Computed values

Within r²SCAN, the fcc Cu Σ9 (221)[1-10] symmetrical tilt grain boundary containing Zn (1.3 solutes per nm² of boundary) (remark: this method missed its lab check) is found to have a segregation energy at the most stable site, relative to the most stable site in bulk Cu (negative = bound) of -0.05 eV.